We ran HSE on cesium uranium fluoride (Cs2UF6) [Immm] and found that its computed direct band gap is 3.53 eV.
When cesium mercury oxide (Cs2HgO2) [I4/mmm] is calculated with r2SCAN+rVV10, the electron eff. mass (ab plane) is 1.3 m_0 and the electron effective mass along [001] is 0.60 m_0.